[GGA-PBEsol] Sr2CuO2Br in R-3m: formation energy = -2.2 eV/atom
[r²SCAN] Pt2Cu5Ag in I4/mmm: volume per atom = 13 Å3/atom
[r²SCAN] Ta2Nb2Ru in I4/mmm: stiffness matrix element C33 = 349.1 GPa, stiffness matrix element C44 = 81.12 GPa, isotropic Poisson ratio (VRH) = 0.328, polycrystalline longitudinal sound velocity = 5.120 km s⁻¹, isotropic aggregate VS = 2.591 km s⁻¹, θD from the mean sound velocity = 336.4 K
[HSE] Mn2GaSi in P4/mmm, cell parameters taken from Mn2AlSi (remark: doubtful: the cells may be in different spin or electronic states, so their differences needn't come from the stated change): maximum local spin moment = 3.150 μ_B
[r²SCAN] InGaAsBi in I212121: formation energy = -0.2 eV/atom
[r²SCAN] NaBeP in P4/nmm: computed band-gap energy = 2.0 eV
[GGA-PBEsol] aluminium niobate (AlNbO4) in Pnc2, ε_[100] = +0.8%, uniaxial: lowest q = 0 optical phonon frequency ν_opt (minus sign if imaginary) = 146.4 cm⁻¹
[GAM] In3AlAs2Sb2 in Pmm2, ε_[010] = +1%, uniaxial (remark: without LO-TO splitting): highest Γ-point phonon frequency = 296 cm⁻¹
[HSE] B7AlN4P4 in P3m1 (remark: doubtful): computed direct gap Eg,dir = 1.690 eV
[r²SCAN] EuCuGe3 in I4mm: volume per atom = 19 Å3/atom
[r²SCAN] CaCdSn2P4 in I-4 (remark: without LO-TO splitting): highest Γ-point phonon frequency = 347 cm⁻¹
[PBEsol+SOC] FeRh3Al2 in P4/mmm: net magnetization = 0.7 Bohr magnetons per atom
[r²SCAN] Hg2Mg4SeTe5 in P3m1, ε_[11-20] = +1.6%, uniaxial: volume per atom = 33 Å3/atom
[GGA-PBEsol] YCuZnAl in R3m, cell parameters taken from CaCuZnAl: computed band-gap energy = 0.0 eV
[HSE] PdSbSe in Pmn21: computed band-gap energy = 0.0 eV; vs experiment: PdSbSe (phase not stated): band gap = 0 eV (a metal, no gap)
[SevenNet-0 (machine-learned potential)] K2Ti2F4Br3Cl in I4mm: volume per atom = 23 Å3/atom
[HSE] HfMnCuRh in F-43m: volume per atom = 16 Å3/atom
[rSCAN] Ir3Ru in Pm-3m: computed band-gap energy = 0.0 eV
[SevenNet-l3i5 (machine-learned potential)] Rb2ZnI3Cl in Immm: lowest q = 0 optical phonon frequency ν_opt (minus sign if imaginary) = -107.7 cm⁻¹
[r²SCAN] MgRh2PdB in P4/mmm: volume per atom = 14 Å3/atom
[mTASK] LiScC in F-43m: computed direct gap Eg,dir = 1.641 eV
[r²SCAN] CaFI in P4/nmm (remark: doubtful): hole eff. mass (directional harmonic avg.) = 0.874 mₑ
[SevenNet-0 (machine-learned potential)] ZnGaAlO4 in I-4: ω_max(Γ) of the simulation cell = 703.6 cm⁻¹
[GGA-PBEsol] CaMg2Te3 in Cmcm: volume per atom = 34 Å3/atom